First-principles data

Zn4Rh8CdMgGe2 (I4/mmm, #139) was studied in PET-OMat-S (machine-learned potential), where its formation energy equals -0.46 eV/atom.
Ru7Ta5 (P-3m1, #164) was studied in DFT (PBEsol), where its formation energy equals -0.12 eV/atom.
Ga3Al3Zn2Ti4 (Cm, #8) was studied in HSE06 hybrid DFT, where its formation energy equals -0.46 eV/atom.
Within DFT (PBEsol), ZrCu2TeS2 (C2/m, #12) is found to have a formation energy of -0.75 eV/atom.
SnIn3 (Pm-3m, #221) was studied in r2SCAN meta-GGA, where its formation energy equals 0.06 eV/atom.
Within DFT (PBEsol), PbHfO3 (R-3c) is found to have a formation energy of -2.56 eV/atom.
In6Ti5Hf (Immm, #71) was studied in DFT (PBEsol), where its formation energy equals -0.22 eV/atom.
Mo2S3Te (P2/m, #10) was studied in r2SCAN+D3(BJ), where its formation energy equals -0.85 eV/atom.